Formula & Symmetry & System & Method & Remark & Result & experiment \\
\hline
diamond cubic silicon & - & (001)-oriented surface, 21.8-Å-thick slab passivated with hydrogen & HSE06@PBE & - & IP 5.11 eV & - \\
SnGeO$_4$ & No. 65 & neutral Sn-on-Ge antisite (SnGe), cell size N$_{atoms}$ = 24 & HSE06@PBE & - & calculated widest band gap in the vicinity of the Fermi level 2.725 eV; calculated electronic gap between occupied and empty levels 2.725 eV & - \\
Ti$_3$Mo$_3$Ga$_4$ & No. 38 & Si incorporated on the Ga sublattice (SiGa) (site 3 of 3), doped with 12.5% silicon & PW91 & - & N(E) within ~0.4 eV of E$_F$ 0.474 states/eV per atom & - \\
L12 Pt3Zn & Pm-3m & (111) surface, 6.7 Å film & MACE-MPA-0 (machine-learned potential) & - & surface energy 1.43 J/m² & - \\
ZrP$_2$ (zirconium diphosphide) & No. 62 & (010)-oriented surface, film 3.5 angstroms in thickness & PBEsol & - & N(E) within ~0.2 eV of E$_F$ 0.316 states/eV per atom & - \\
Ti$_4$Si$_3$Ge & No. 69 & Al incorporated on the Si sublattice (AlSi) (next to 4 Si and 8 Ti), doped with 16.7% aluminum & LDA (VWN) & - & N(E) within ~0.4 eV of E$_F$ 0.635 states/eV per atom & - \\
Ti$_2$CrN$_3$ & No. 71 & (010)-oriented surface, film 8.4 angstroms in thickness & PBE & - & average nearest-neighbor distance ⟨d$_{NN}$⟩ 2.043 Å; film thickness measured between the outermost atomic centers 6.527 Å; minimum distance between any two atoms 1.966 Å & - \\
AlSb & Cmcm & (110) surface, 12.5 Å film & PBEsol & - & surface energy 0.51 J/m² & - \\
Hf$_2$WTiO$_8$ & No. 65 & Ta incorporated on the Hf sublattice (TaHf), 1 of 4 replaced & LDA & - & unit cell dimension a 6.646 Å; lattice parameter b 6.743 Å; c-axis length 6.079 Å; volumetric strain based on volume per atom -0.516 % & - \\
zinc-blende GaP & F-43m & (110) surface, 13.5 Å film & MS2 & - & CBM depth below vacuum 4.40 eV & electron affinity 3.45 eV (single crystal, (110) face, cleaved surface, approximate preliminary value, photoemission) \\
TiW$_4$ & No. 12 & (110)-oriented surface, film 8.4 angstroms in thickness & r2SCAN & - & N(E) within ~0.2 eV of E$_F$ 0.788 states/eV per atom & - \\
InP & - & (110) film, about 8 Å thick, with As for the outermost P & PBEsol & - & CBM depth below vacuum 3.85 eV & - \\
CsReN2F2 & C2/c & (001) surface, 6.1 Å film & PBEsol & - & surface energy 0.20 J/m² & - \\
Ba$_3$ZrTi$_2$O$_9$ & No. 35 & neutral O vacancy (VO) (next to 1 Ti), cell size N$_{atoms}$ = 30 & PBE & doubtful: the moment doesn't fit the electron count, so bands are partly filled on this k-mesh & M$_{tot}$ per cell 1.771 Bohr magnetons; maximum local spin moment 0.592 Bohr magnetons & - \\
Ag$_3$In$_2$BiO$_6$ & No. 12 & - & PBE+D3 & - & directionally averaged hole effective mass (harmonic mean) 1.672 m_0; shear modulus (VRH average) 21.50 GPa; isotropic Young's modulus in the Voigt–Reuss–Hill (VRH) scheme 60.38 GPa; max. Γ phonon freq. (computed cell) 559.1 cm-1; energy relative to the composition-weighted average of AgInO$_2$ and AgBiO$_2$ in their R$\bar{3}$m forms -11.98 meV atom⁻¹; ν (Hill average) 0.404 & - \\
MgCu$_5$S$_6$ & No. 8 & - & r2SCAN & - & N(E) within ~0.4 eV of E$_F$ 0.736 states/eV per atom & - \\
cubic cadmium telluride & - & Ag incorporated on the Cd sublattice (AgCd), 1 of 16 replaced & PBE & - & unit cell dimension a 6.577 Å; average of the 4 shortest interatomic distances from the doping site 2.787 Å; volumetric strain based on volume per atom -0.835 % & - \\
Al4As3Sb & Pmm2 & - & PET-MAD-S 1.6 (machine-learned potential) & - & volume 24.5 Å³ per atom & - \\
Fe$_2$CoNiAl$_4$ & No. 123 & - & PET-OMat-S (machine-learned potential) & - & volume 11.7 Å³ per atom & - \\
L21 Co$_2$ZnGe & - & - & LDA (VWN) & - & N(E) within ~0.2 eV of E$_F$ 0.671 states/eV per atom; mean Fermi speed 2.611 10⁵ m/s & - \\
SrAl$_4$ & No. 139 & Y incorporated on the Sr sublattice (YSr), 1 of 5 replaced & r2SCAN & - & unit cell dimension a 4.414 Å; c-axis length 11.13 Å; average of the 16 shortest interatomic distances from the doping site 3.444 Å; volumetric strain based on volume per atom -2.182 % & - \\
Bi2Te3 & R-3m & sheet, 2 layers & PBE+D3(BJ) & - & cleaving energy 0.46 J/m² & - \\
InPN$_2$ & No. 156 & sheet, N = 3 layers & LDA & doubtful & work function Φ 4.49 eV & - \\
SiGeO4 & P63mc & - & r²SCAN+D3(BJ) & - & calculated E$_{gap}$ 5.16 eV & - \\